Simulation summary

| formula | symmetry | experiment | functional | calculated band-gap energy [eV] |
|---|---|---|---|---|
| AlSi3C3N | Pmn21, no. 31 | - | HSE06 | 2.27 |
| Mg3Be2O2N2 | R-3m | - | HSE06 | 5.12 |
| ScOI | Pmmn, no. 59 | - | r2SCAN+rVV10 | 2.27 |
| Bi3NaSe5 | C2/m, no. 12 | - | r2SCAN+rVV10 | 1.13 |
| PtLi2H4 | I4/mmm, no. 139 | - | r²SCAN | 2.29 |
| Pd3Co2O9 | P-1, no. 2 | - | r²SCAN | 0.49 |
| Cs4NiO4 | I-4 | - | r2SCAN+U | 1.10 |
| In2TeSe2 | I41md | - | HSE06 | 2.20 |
| HgMgLi2P2 | I-42d, no. 122 | - | TASK | 1.86 |
| Ga2GeAs | P-4m2, no. 115 | - | r²SCAN | 0.00 |
| BiLaTeO6 | P212121, no. 19 | - | r²SCAN | 3.72 |
| SnLa2S5 | Pbam, no. 55 | - | r2SCAN+rVV10 | 0.17 |
| osarsite (OsAsS) | P21/c, no. 14 | band gap 1.3 eV | HSE06 | 1.91 |
| BeZn3Se4 | I-42m, no. 121 | - | HSE06 | 2.98 |
| SnAl2S4 | C2/c, no. 15 | - | HSE06 | 2.66 |
| Sn19Zn4Sr3Ba | R3m, no. 160 | - | HSE06 | 0.15 |